First-principles data

Compound	Symmetry	Case	Theory	Remark	Result
wurtzite GaP	-	under uniaxial strain of +0.8% in the [11-20] direction	CHGNet 0.3.0 (machine-learned potential)	-	energy relative to the unstrained cell 0.166 meV/atom; uniaxial stress, positive in tension 0.372 GPa
Ba3CdF8	Pm	under uniaxial strain of +1.2% in the [100] direction	SevenNet-l3i5 (machine-learned potential)	-	energy relative to the unstrained cell 0.442 meV/atom; uniaxial stress, positive in tension 0.654 GPa
Si4C	Cm	(0001) biaxial strain, ε = +0.5%	PET-OMAD-S (machine-learned potential)	-	energy relative to the unstrained cell 0.491 meV/atom; mean in-plane stress, positive in tension 0.970 GPa
MgZnSi2O6	R3	under uniaxial strain of -2.4% in the [11-20] direction	rigid-ion Morse (force field)	-	energy relative to the unstrained cell 3.697 meV/atom; uniaxial stress, positive in tension -5.441 GPa
BaSrZr2O6	Fm-3m	biaxially strained by +1.6% in the (111) plane, cell otherwise fixed	rigid-ion Morse (force field)	-	energy relative to the unstrained cell 9.195 meV/atom; mean in-plane stress, positive in tension 6.072 GPa
SrPtAs	P6_3/mmc	under uniaxial strain of -3.6% in the [1-100] direction	PET-OMat-S (machine-learned potential)	-	energy relative to the unstrained cell 7.015 meV/atom; uniaxial stress, positive in tension -2.674 GPa
BaCu3O4	Cmmm	(001) biaxial strain, ε = +2%	PET-OMat-S (machine-learned potential)	-	energy relative to the unstrained cell 11.35 meV/atom; mean in-plane stress, positive in tension 5.684 GPa
InGaAlSb3	P3m1	(0001) biaxial strain, ε = +1%	AM05	-	energy relative to the unstrained cell 1.583 meV/atom; mean in-plane stress, positive in tension 0.997 GPa
LuBa2Cu3O6	P4/mmm	(001) biaxial strain, ε = -0.8%	r2SCAN	-	energy relative to the unstrained cell 1.769 meV/atom; mean in-plane stress, positive in tension -2.559 GPa
Ge2As2Te5	P-3m1	+1% axial strain along [11-20] at fixed cross-section	rev-vdW-DF2	-	energy relative to the unstrained cell 0.760 meV/atom; uniaxial stress, positive in tension 0.912 GPa
LaRh2As2	P4/nmm	(001) biaxial strain, ε = -0.75%	PET-OMAD-S (machine-learned potential)	-	energy relative to the unstrained cell 1.220 meV/atom; mean in-plane stress, positive in tension -1.377 GPa
nantokite (CuCl)	-	under uniaxial strain of -2% in the [001] direction	RPBE	-	energy relative to the unstrained cell 0.515 meV/atom; uniaxial stress, positive in tension -0.324 GPa
Co3Au3Sn2	P-6m2	biaxially strained by +3% in the (0001) plane, cell otherwise fixed	PET-OMat-S (machine-learned potential)	-	energy relative to the unstrained cell 17.58 meV/atom; mean in-plane stress, positive in tension 5.104 GPa
NbVO5	Cm	(001) biaxial strain, ε = -2.4%	PBEsol	-	energy relative to the unstrained cell 15.92 meV/atom; mean in-plane stress, positive in tension -7.739 GPa
In2PAs	P-4m2	under uniaxial strain of +4.5% in the [001] direction	LDA	-	energy relative to the unstrained cell 9.369 meV/atom; uniaxial stress, positive in tension 2.688 GPa
LaPb2NbO6	Amm2	(001) biaxial strain, ε = +1.5%	MACE-MPA-0+D3(BJ) (machine-learned potential)	-	energy relative to the unstrained cell 3.000 meV/atom; mean in-plane stress, positive in tension 1.760 GPa
TiNb3C2N2	R3m	+3% uniaxial strain along [11-20], other dimensions held	PET-OMat-S (machine-learned potential)	-	energy relative to the unstrained cell 13.40 meV/atom; uniaxial stress, positive in tension 12.55 GPa
tetragonal SrC2	-	+3% axial strain along [001] at fixed cross-section	PBEsol	-	energy relative to the unstrained cell 8.345 meV/atom; uniaxial stress, positive in tension 4.707 GPa
CdZnSeTe	Pm	(001) biaxial strain, ε = -2%	Stillinger-Weber (force field)	-	energy relative to the unstrained cell 7.131 meV/atom; mean in-plane stress, positive in tension -2.098 GPa
In6GaSb7	R3m	(0001) biaxial strain, ε = -0.8%	PET-OMAD-S (machine-learned potential)	-	energy relative to the unstrained cell 1.092 meV/atom; mean in-plane stress, positive in tension -0.646 GPa
PbCdSeTe	R3m	under uniaxial strain of -3% in the [11-20] direction	SevenNet-0 (machine-learned potential)	-	energy relative to the unstrained cell -6.359 meV/atom; uniaxial stress, positive in tension 0.055 GPa
InGaSe2	R3m	(0001) biaxial strain, ε = -0.8%	PBE+D3(BJ)	-	energy relative to the unstrained cell 1.048 meV/atom; mean in-plane stress, positive in tension -0.739 GPa
Cd3SeTe2	P3m1	+1% uniaxial strain along [1-100]	bond-order (force field)	-	energy relative to the unstrained cell 0.465 meV/atom; uniaxial stress, positive in tension 0.476 GPa
C3Si	P-4m2	(001) biaxial strain, ε = -2%	PBEsol	-	energy relative to the unstrained cell 13.38 meV/atom; mean in-plane stress, positive in tension -13.48 GPa
Hg4SeTe3	R3m	(0001) biaxial strain, ε = -1.5%	MACE-MPA-0 (machine-learned potential)	-	energy relative to the unstrained cell 3.680 meV/atom; mean in-plane stress, positive in tension -1.115 GPa
Cd3Ga2O6	R3m	under uniaxial strain of -3% in the [11-20] direction	PBE	-	energy relative to the unstrained cell 1.597 meV/atom; uniaxial stress, positive in tension -1.364 GPa
LiSbTe2	P-3m1	under uniaxial strain of -2% in the [0001] direction	vdW-DF-cx	-	energy relative to the unstrained cell 1.552 meV/atom; uniaxial stress, positive in tension -0.867 GPa
Hf4CoIr3Sb4	P-43m	+3% axial strain along [111] at fixed cross-section	MACE-MPA-0 (machine-learned potential)	-	energy relative to the unstrained cell 13.81 meV/atom; uniaxial stress, positive in tension 7.071 GPa
rock-salt MgSe	-	under uniaxial strain of +1.5% in the [110] direction	PET-OMat-S+D3(BJ) (machine-learned potential)	-	energy relative to the unstrained cell 1.459 meV/atom; uniaxial stress, positive in tension 1.580 GPa
RbC8	P6/mmm	(0001) biaxial strain, ε = +1%	PBEsol	doubtful	energy relative to the unstrained cell 4.829 meV/atom
MgZnO2	P-6m2	-0.8% uniaxial strain along [0001]	rigid-ion Morse (force field)	-	energy relative to the unstrained cell 0.486 meV/atom; uniaxial stress, positive in tension -1.798 GPa
Rb2N2O3Se2S	Pm	biaxially strained by +1.6% in the (001) plane, cell otherwise fixed	PBEsol	-	energy relative to the unstrained cell 0.299 meV/atom; mean in-plane stress, positive in tension 0.293 GPa